Relaxed structures from a DFT study of Ta (Im-3m); in shear on (123) along [-1-11]

They can include metastable forms, forms that only their symmetry keeps from distorting, and reference structures, such as a clean host or a free molecule. Many lattices were held, and may come from another functional.

The crystal (Ta), relaxed in r2SCAN with its shear strain held at 1.4% and its other strains free:
{"group": "P-1", "cell": {"a": 2.851, "b": 2.86, "c": 2.864, "alpha": 109.72, "beta": 109.77, "gamma": 108.75}, "sites": [["Ta", "1a", 0, 0, 0]]}

The crystal (Ta), relaxed in r2SCAN with its shear strain held at 3.5% and its other strains free:
{"group": "P-1", "cell": {"a": 2.838, "b": 2.86, "c": 2.87, "alpha": 110.09, "beta": 110.23, "gamma": 107.65}, "sites": [["Ta", "1a", 0, 0, 0]]}

The crystal (Ta), relaxed in r2SCAN with its shear strain held at 7% and its other strains free:
{"group": "P-1", "cell": {"a": 2.818, "b": 2.856, "c": 2.884, "alpha": 110.68, "beta": 111.0, "gamma": 105.77}, "sites": [["Ta", "1a", 0, 0, 0]]}

The crystal (Ta), relaxed in r2SCAN with its shear strain held at 10.5% and its other strains free:
{"group": "P-1", "cell": {"a": 2.802, "b": 2.851, "c": 2.9, "alpha": 111.14, "beta": 111.88, "gamma": 103.87}, "sites": [["Ta", "1a", 0, 0, 0]]}

The crystal (Ta), relaxed in r2SCAN with its shear strain held at 14% and its other strains free:
{"group": "P-1", "cell": {"a": 2.779, "b": 2.844, "c": 2.923, "alpha": 111.37, "beta": 112.8, "gamma": 102.02}, "sites": [["Ta", "1a", 0, 0, 0]]}

The crystal (Ta), relaxed in r2SCAN with its shear strain held at 17.5% and its other strains free:
{"group": "P-1", "cell": {"a": 2.768, "b": 2.835, "c": 2.945, "alpha": 111.78, "beta": 113.73, "gamma": 100.05}, "sites": [["Ta", "1a", 0, 0, 0]]}

The crystal (Ta), relaxed in r2SCAN with its shear strain held at 21% and its other strains free:
{"group": "P-1", "cell": {"a": 2.762, "b": 2.82, "c": 2.97, "alpha": 112.48, "beta": 114.46, "gamma": 97.95}, "sites": [["Ta", "1a", 0, 0, 0]]}

The crystal (Ta), relaxed in r2SCAN with its shear strain held at 24.5% and its other strains free:
{"group": "P-1", "cell": {"a": 2.756, "b": 2.812, "c": 2.999, "alpha": 113.57, "beta": 114.94, "gamma": 95.82}, "sites": [["Ta", "1a", 0, 0, 0]]}

The crystal (Ta), relaxed in r2SCAN with its shear strain held at 22.75% and its other strains free:
{"group": "P-1", "cell": {"a": 2.758, "b": 2.815, "c": 2.984, "alpha": 113.04, "beta": 114.65, "gamma": 96.88}, "sites": [["Ta", "1a", 0, 0, 0]]}

The crystal (Ta), relaxed in r2SCAN with its shear strain held at 19.76% and its other strains free:
{"group": "P-1", "cell": {"a": 2.763, "b": 2.825, "c": 2.961, "alpha": 112.22, "beta": 114.19, "gamma": 98.7}, "sites": [["Ta", "1a", 0, 0, 0]]}

The crystal (Ta), relaxed in PBEsol with its shear strain held at 1.4% and its other strains free:
{"group": "P-1", "cell": {"a": 2.831, "b": 2.841, "c": 2.844, "alpha": 109.71, "beta": 109.76, "gamma": 108.75}, "sites": [["Ta", "1a", 0, 0, 0]]}

The crystal (Ta), relaxed in PBEsol with its shear strain held at 3.5% and its other strains free:
{"group": "P-1", "cell": {"a": 2.817, "b": 2.84, "c": 2.851, "alpha": 110.05, "beta": 110.2, "gamma": 107.66}, "sites": [["Ta", "1a", 0, 0, 0]]}

The crystal (Ta), relaxed in PBEsol with its shear strain held at 7% and its other strains free:
{"group": "P-1", "cell": {"a": 2.795, "b": 2.837, "c": 2.864, "alpha": 110.61, "beta": 110.93, "gamma": 105.81}, "sites": [["Ta", "1a", 0, 0, 0]]}

The crystal (Ta), relaxed in PBEsol with its shear strain held at 10.5% and its other strains free:
{"group": "P-1", "cell": {"a": 2.775, "b": 2.832, "c": 2.882, "alpha": 111.11, "beta": 111.72, "gamma": 103.92}, "sites": [["Ta", "1a", 0, 0, 0]]}

The crystal (Ta), relaxed in PBEsol with its shear strain held at 14% and its other strains free:
{"group": "P-1", "cell": {"a": 2.757, "b": 2.822, "c": 2.904, "alpha": 111.4, "beta": 112.69, "gamma": 102.0}, "sites": [["Ta", "1a", 0, 0, 0]]}

The crystal (Ta), relaxed in PBEsol with its shear strain held at 17.5% and its other strains free:
{"group": "P-1", "cell": {"a": 2.751, "b": 2.81, "c": 2.923, "alpha": 111.7, "beta": 113.7, "gamma": 100.02}, "sites": [["Ta", "1a", 0, 0, 0]]}

The crystal (Ta), relaxed in PBEsol with its shear strain held at 24.5% and its other strains free:
{"group": "P-1", "cell": {"a": 2.744, "b": 2.78, "c": 2.974, "alpha": 113.34, "beta": 114.91, "gamma": 95.75}, "sites": [["Ta", "1a", 0, 0, 0]]}

The crystal (Ta), relaxed in PBEsol with its shear strain held at 22.75% and its other strains free:
{"group": "P-1", "cell": {"a": 2.744, "b": 2.788, "c": 2.96, "alpha": 112.87, "beta": 114.62, "gamma": 96.84}, "sites": [["Ta", "1a", 0, 0, 0]]}

The crystal (Ta), relaxed in PBEsol with its shear strain held at 21% and its other strains free:
{"group": "P-1", "cell": {"a": 2.745, "b": 2.795, "c": 2.947, "alpha": 112.44, "beta": 114.34, "gamma": 97.91}, "sites": [["Ta", "1a", 0, 0, 0]]}

The crystal (Ta), relaxed in RPBE with its shear strain held at 1.4% and its other strains free:
{"group": "P-1", "cell": {"a": 2.881, "b": 2.89, "c": 2.893, "alpha": 109.72, "beta": 109.78, "gamma": 108.74}, "sites": [["Ta", "1a", 0, 0, 0]]}

The crystal (Ta), relaxed in RPBE with its shear strain held at 3.5% and its other strains free:
{"group": "P-1", "cell": {"a": 2.869, "b": 2.89, "c": 2.899, "alpha": 110.08, "beta": 110.25, "gamma": 107.64}, "sites": [["Ta", "1a", 0, 0, 0]]}

The crystal (Ta), relaxed in RPBE with its shear strain held at 7% and its other strains free:
{"group": "P-1", "cell": {"a": 2.851, "b": 2.887, "c": 2.912, "alpha": 110.69, "beta": 111.06, "gamma": 105.76}, "sites": [["Ta", "1a", 0, 0, 0]]}

The crystal (Ta), relaxed in RPBE with its shear strain held at 10.5% and its other strains free:
{"group": "P-1", "cell": {"a": 2.837, "b": 2.883, "c": 2.927, "alpha": 111.2, "beta": 111.96, "gamma": 103.86}, "sites": [["Ta", "1a", 0, 0, 0]]}

The crystal (Ta), relaxed in RPBE with its shear strain held at 14% and its other strains free:
{"group": "P-1", "cell": {"a": 2.82, "b": 2.876, "c": 2.946, "alpha": 111.47, "beta": 112.96, "gamma": 101.97}, "sites": [["Ta", "1a", 0, 0, 0]]}

The crystal (Ta), relaxed in RPBE with its shear strain held at 17.5% and its other strains free:
{"group": "P-1", "cell": {"a": 2.81, "b": 2.866, "c": 2.967, "alpha": 111.74, "beta": 113.98, "gamma": 100.04}, "sites": [["Ta", "1a", 0, 0, 0]]}

The crystal (Ta), relaxed in RPBE with its shear strain held at 21% and its other strains free:
{"group": "P-1", "cell": {"a": 2.804, "b": 2.853, "c": 2.991, "alpha": 112.37, "beta": 114.75, "gamma": 97.98}, "sites": [["Ta", "1a", 0, 0, 0]]}

The crystal (Ta), relaxed in RPBE with its shear strain held at 24.5% and its other strains free:
{"group": "P-1", "cell": {"a": 2.801, "b": 2.841, "c": 3.019, "alpha": 113.38, "beta": 115.28, "gamma": 95.84}, "sites": [["Ta", "1a", 0, 0, 0]]}

The crystal (Ta), relaxed in RPBE with its shear strain held at 22.75% and its other strains free:
{"group": "P-1", "cell": {"a": 2.802, "b": 2.847, "c": 3.005, "alpha": 112.86, "beta": 115.0, "gamma": 96.91}, "sites": [["Ta", "1a", 0, 0, 0]]}

The crystal (Ta), relaxed in RPBE with its shear strain held at 20.02% and its other strains free:
{"group": "P-1", "cell": {"a": 2.805, "b": 2.857, "c": 2.984, "alpha": 112.18, "beta": 114.54, "gamma": 98.56}, "sites": [["Ta", "1a", 0, 0, 0]]}
